Computed values

Compound  Space group  Case  Theory  Remark  Result
Sn2GeSi5  R3m  neutral Sn vacancy (site 1 of 2), 32-atom cell, from the pure elements  MACE-MPA-0 (machine-learned potential)  -  ΔEf 1.1 eV
Ca3Au  Pnma  (100) surface, 11.7 Å film  DFT (PBEsol)  -  nearest-neighbor distance averaged over all atoms 2.982 angstrom; film thickness (nucleus to nucleus) 10.41 angstrom; shortest interatomic contact 2.938 angstrom
CHfNZr  Pmn21, #31  (100) surface, 9.7-Å-thick slab  r2SCAN+D3(BJ)  doubtful: it includes the strain energy of another functional's geometry  γ_surf 3.2 J/m2
AlPdZn  F-43m, #216  (110) surface, 8.3-Å-thick slab  DFT (PBEsol)  -  electron work function 4.1 eV